DFT results

dehydrated a-SiO2 (strained, exposed Si sites, 1.4 free OH nm⁻²), Zr atom (bonded to 3 N and 5 C, and to O of the surface) of intact adsorbed ZrCp(NMe2)3, adsorption density 0.69 nm⁻² by r2SCAN ΔSCF on r2SCAN+rVV10 geometries (remark: not checked against measurements; one small patch, and a learned potential made the glass; the surface is metastable, as it has a lower form; partly dissociated, with a bond stretched by over 18%; at best metastable, as a reacted form is lower; less sure for a transition metal in a compound) => Zr 3d5/2 chemical shift relative to Zr bonded to 3 N and 5 C in gaseous cyclopentadienyltris(dimethylamido)zirconium 2.07 eV, initial-state part of the Zr 3d5/2 shift (relative to Zr bonded to 3 N and 5 C in gaseous ZrCp(NMe2)3) 2.75 eV, final-state (screening) part of the Zr 3d5/2 shift (relative to Zr bonded to 3 N and 5 C in gaseous ZrCp(NMe2)3) -0.68 eV
surface-hydroxylated m-ZrO2(-111) (4.5 OH_br/nm²), Zr atom (in C7H10NZr; bonded to N and 6 C, and to 2 O of the surface) of the adsorbed product of the step O-Zr(C5H5)(NMe2)2* → O-Zr(C5H5)(NMeCH2)* + HNMe2 (earlier: ZrCp(NMe2)3 binds at O-H and loses NMe2 as HNMe2), adsorption density 0.75 nm⁻² by PBEsol ΔSCF on r2SCAN+rVV10 geometries (remark: not checked against measurements; the product may have lower forms; less sure for a transition metal in a compound) => Zr 3d5/2 chemical shift relative to Zr bonded to 3 N and 5 C in gaseous cyclopentadienyltris(dimethylamido)zirconium -0.47 eV